monoclinic GaAl$_3$P$_2$Sb$_2$ (Cm, no. 8)
functional: r²SCAN
m$_e$*: 0.23 m_e